Computed values

[PBEsol on HSE06 geometries] 4H-silicon carbide (space group P63mc), pair made of chlorine substituting for carbon and titanium substituting for silicon, 4H polytype, charge 0, spin 1/2, on the quasi-cubic site of C and the quasi-cubic site of Si, about Cs symmetry, nucleus: Cl with 2 Si at 2.22 to 2.24 Å and 1 Ti at 2.41 Å, part of the defect, 2.41 Å from the atom with the most spin (remark: the ground state is unsure): quadrupole coupling eQVzz/h of ³⁵Cl = 18.7 MHz, net spin on the atom (in its Voronoi cell) = 0.036 electrons